Simulation summary

Task: estimate the DFT-LDA result for rock salt titanium mononitride (#225).
Answer: electronic DOS in a window of about ±0.2 eV centered on the Fermi energy 0.391 states/eV per atom, average Fermi velocity 7.482 10⁵ m/s, Hill shear modulus 213.2 GPa, Hill Young's modulus E_H 523.7 GPa, elastic stiffness coefficient c11 693.1 GPa and elastic stiffness coefficient c12 134.8 GPa
In the lab, TiN (Fm-3m) shows a shear modulus of 192 GPa (cubic), a Young's modulus of 440 GPa, a C11 of 625 GPa (cubic) and a C12 of 165 GPa (cubic).